PET-MAD, on structures that it relaxed and DFT didn't run on Fe3NiP2 [Pmc21], (010) surface (remark: on (010), next to Fe and Ni) finished: barrier to splitting adsorbed H2O by a learned potential, which relaxed the structures = 0.56 eV, transition-state energy for splitting H2O by a learned potential, which relaxed the structures = -0.20 eV, energy of H2O's fragments side by side by a learned potential, which relaxed the structures = -1.14 eV
PET-MAD, on structures that it relaxed and DFT didn't run on C2 Ta1 Zr1 [No. 166], (10-14) slab (remark: on (10−14), O next to Zr, H to C and Zr) finished: barrier to splitting adsorbed H2O by a learned potential, which relaxed the structures = 0.37 eV, transition-state energy for splitting H2O by a learned potential, which relaxed the structures = -0.39 eV
PET-MAD, on structures that it relaxed and DFT didn't run on Cu2 Er2 Mg1 [No. 127], (201) slab (remark: on (201), O next to Er, H to Cu and Er) finished: barrier to splitting adsorbed H2O by a learned potential, which relaxed the structures = 0.20 eV, transition-state energy for splitting H2O by a learned potential, which relaxed the structures = -0.71 eV
PET-MAD, on structures that it relaxed and DFT didn't run on Ba1 Nb7 O9 [No. 123], (001) slab (remark: on the BaO side of (001), O next to Ba, H to Ba and O) finished: barrier to splitting adsorbed H2O by a learned potential, which relaxed the structures = 0.04 eV, transition-state energy for splitting H2O by a learned potential, which relaxed the structures = -0.84 eV
PET-MAD, on structures that it relaxed and DFT didn't run on cubic perovskite BaNbO3 [No. 221], (100) slab (remark: on the BaO side of (100), O next to Ba, H to Ba and O) finished: barrier to splitting adsorbed H2O by a learned potential, which relaxed the structures = 0.00 eV, transition-state energy for splitting H2O by a learned potential, which relaxed the structures = -1.09 eV
PET-MAD, on structures that it relaxed and DFT didn't run on Ge1 O8 Zr3 [No. 121], (001) slab (remark: on the second side of (001), O next to Zr, H to O) finished: barrier to splitting adsorbed H2O by a learned potential, which relaxed the structures = 0.26 eV, transition-state energy for splitting H2O by a learned potential, which relaxed the structures = -0.95 eV, energy of H2O's fragments side by side by a learned potential, which relaxed the structures = -1.14 eV
PET-MAD, on structures that it relaxed and DFT didn't run on Nb3Co4B7 [Cmcm], (113) surface (remark: on (113), O next to Co and Nb, H to B and Nb) finished: barrier to splitting adsorbed H2O by a learned potential, which relaxed the structures = 0.63 eV, transition-state energy for splitting H2O by a learned potential, which relaxed the structures = -0.47 eV
PET-MAD, on structures that it relaxed and DFT didn't run on Sc5Zr4N10 [C2/m], (010) surface (remark: on (010), O next to Zr, H to N and Zr) finished: barrier to splitting adsorbed H2O by a learned potential, which relaxed the structures = 0.04 eV, transition-state energy for splitting H2O by a learned potential, which relaxed the structures = -0.97 eV
PET-MAD, on structures that it relaxed and DFT didn't run on Zr4PtGa [I422], (211) surface (remark: on the ZrPt side of (211), O nearest to Zr, H to Pt) finished: barrier to splitting adsorbed H2O by a learned potential, which relaxed the structures = 0.07 eV, transition-state energy for splitting H2O by a learned potential, which relaxed the structures = -1.16 eV